r²SCAN predicts that O at a Σ = 13 (510)[001] symmetric tilt GB in face-centred cubic Cu (substituting on the most compressed Cu site, one solute atom per 0.98 nm²) (remark: this method missed its lab check) has a segregation energy from an interstitial site in bulk Cu (negative if bound) of -0.80 eV.